[DFT (r2SCAN)] amorphous InGaZnO4, O atom (bonded to 4 Zn; 2.43 Å from the defect) at an O vacancy (charge 0; the missing O was bonded to 1 In, 1 Ga and 2 Zn; nearest metals Zn at 1.5 Å, Ga at 2.0 Å, Zn at 2.3 Å, In at 2.9 Å and Ga at 3.3 Å) (remark: such values missed their lab check; a learned potential made the glass): quadrupole coupling C_Q of ¹⁷O = -1.61 MHz, field-gradient asymmetry η = 0.66
[r²SCAN+rVV10] m-HfO2 (P21/c), ε_xx = ε_yy = -1% referred to the polar phase's (111) plane, this phase's own lowest-energy orientation (remark: the monoclinic phase is strongly distorted): mean Born effective charge of Hf = 5.18 e, mean Born effective charge of O = -2.59 e
[DD-PBE0 on HSE06 geometries] beta-Ga2O3 (C2/m), vacancy of Ga, charge +2, spin 3/2, on the Ga site with 4 O at a mean 1.84 Å, about C1 symmetry, nucleus: Ga with 6 O at 1.85 to 2.22 Å, part of the defect, 3.5 Å from the atom with the most spin (remark: a lower, rearranged state exists; the state is in doubt; the ground state is unsure; the isotropic part lacks core polarization): isotropic ⁶⁹Ga hyperfine coupling a = -40.4 MHz, axial ⁶⁹Ga hyperfine coupling b (A∥ = a + 2b) = -0.93 MHz
[r²SCAN ΔSCF on r²SCAN+rVV10 geometries] bare Ir(111) slab, Cl atom (bonded to 3 Ir of the surface; one of 2 alike) of reacted Cl2 (split into 2 × Cl (on Ir)), adsorbed at a surface density of 0.98 × 10¹⁴ per cm² (remark: not checked against measurements; other products may be lower): core-level Cl 2p3/2 binding-energy shift (relative to Cl bonded to Cl in gaseous Cl2, after adding the adsorbate-free surface's work function) = -3.57 eV, initial-state part of the Cl 2p3/2 shift (relative to Cl bonded to Cl in gaseous Cl2, after adding the adsorbate-free surface's work function) = 0.56 eV, final-state (screening) part of the Cl 2p3/2 shift (relative to Cl bonded to Cl in gaseous Cl2, after adding the adsorbate-free surface's work function) = -4.13 eV
[DFT (r2SCAN)] wurtzite AlN, N_Al, charge state 0 (remark: such values missed their lab check, which had only other elements): initial-state Al 2p binding-energy shift from the perfect crystal (one atom 2.3 Å from the defect's centre) = 0.13 eV, initial-state Al 2p binding-energy shift from the perfect crystal (one atom 2.4 Å from the defect's centre) = 0.17 eV, initial-state Al 2p binding-energy shift from the perfect crystal (mean over 2 atoms 2.7 Å from the defect's centre) = 0.25 eV, initial-state Al 2p binding-energy shift from the perfect crystal (mean over 2 atoms 3.1 Å from the defect's centre) = 0.29 eV, initial-state Al 2p binding-energy shift from the perfect crystal (mean over 2 atoms 3.2 Å from the defect's centre) = 0.43 eV, initial-state Al 2p binding-energy shift from the perfect crystal (one atom 3.9 Å from the defect's centre) = -0.57 eV
[hybrid DFT (HSE06)] yttrium-doped wurtzite AlN (8.33% of cation sites) with dopants only in alternate basal planes, fully relaxed Al44Y4N48 supercell: longitudinal sound speed along c at open circuit = 10.22 km/s
[optB88-vdW//rev-vdW-DF2] adsorbed Rh(CO)4 on Rh(111) with preadsorbed O at 4.0 atoms/nm², periodic surface cell of 1.01 square nanometres (remark: the same calculation in rev-vdW-DF2 missed its lab check on clean surfaces; a ligand is bound by another atom than usual; the layer rearranges into a higher form than its reference, and a lower one may exist; the search may have missed a lower arrangement of the layer): formation energy (against Rh(s), CH4(g), H2O(g) and H2(g)) = 4.90 eV, change in adsorption energy from the clean surface (positive if weaker) = 0.56 eV
[scalar-relativistic r²SCAN] isolated neutral Kr–La atom pair, for the lowest-energy unrestricted determinant found: net number of unpaired spins (3 Å apart) = 3, net number of unpaired spins (3.25 Å apart) = 3, net number of unpaired spins (3.5 Å apart) = 3
[PBE0-D3(BJ)/SMD//B3LYP-D4] etch reaction of Si(OH)3-SiH3 with NH4⁺/F⁻ (silicon cluster model, Si-Si bond breaking, aqueous), 1 M pre-complexed etchant, +3 explicit H2O, associative route (remark: this method missed its lab check): Gibbs energy barrier at 25 °C (largest rise from the reactants or any minimum reached first) = 56.8 kJ/mol, log10 of the Eyring rate per bond in s⁻¹ (25 °C, 1 mol/L of preassociated etchant) = 2.8
[r²SCAN+rVV10] EtOH adsorbed on bare α-quartz SiO2(0001), closed by siloxane bridges, coverage 0.70 per nm², intact: shortest nonbonded distance from adsorbate H to surface O = 2.36 Å
[hybrid DFT (HSE06)] Ni2CuSb (No. 225), r²SCAN geometry (remark: the lattice has imaginary phonons at 295 K in one or more functionals): ballistic conductance per area (across the (001) plane) = 0.993 ×10¹⁵ S/m², ballistic conductance per area (across the (110) plane) = 0.967 ×10¹⁵ S/m², ballistic conductance per area (across the (111) plane) = 0.989 ×10¹⁵ S/m²
[B2GP-PLYP-D3(BJ)//ωB97X-D3(BJ)] the gas-phase dissociative ionization e⁻ + TiCp(NMe2) → Ti(NMe2)⁺ + Cp + 2 e⁻ (remark: not checked against measurements; an electronic state is unsure): thermochemical threshold energy at 0 K = 10.34 eV
[PBEsol on r²SCAN+rVV10 geometries] perovskite SrTiO3 with 2 Nd for Sr and 1 Sr vacancy in 4 formula units, lowest arrangement found, stress-free, space group Cm, pseudocubic axes a ≤ b ≤ c (remark: this method missed its lab check): optical permittivity along a = 6.38, optical permittivity along b = 6.34, optical permittivity along c = 6.29
[ωB97X-D3(BJ)] gaseous Zr(SiH3)(OMe)3, name: trimethoxo(silyl)zirconium: Zr-Si distance = 2.736 Å, Zr-O distance (center to ligand) = 1.916 Å, O-Zr-O angle = 114 degrees, smallest O-Zr-Si angle = 104 degrees, largest O-Zr-Si angle = 105 degrees
[rev-vdW-DF2] decomposition step of surface-bound cyclic CCHCHCHCH to cyclic CCCHCHCH plus adsorbed H on Mo(110) (remark: not checked against measurements): reaction energy (each species adsorbed separately) = -0.54 eV
[hybrid DFT (HSE06)] Si vacancy near the Si4O5N2/Si(001) interface, site with 4 bonded Si neighbours, 5.0 Å into Si from interface 2 (remark: one site in one model; one charge is only metastable; a nearby site is lower; a lower state of another sort isn't counted; this method missed its lab check; includes rebonding): vertical level above valence band of Si (charge +1 to 0) = 0.43 eV, relaxation energy after the vertical transition (charge +1 to 0) = 0.63 eV, mass-weighted displacement ΔQ between the charge states (+1/0) = 10.5 amu^½ Å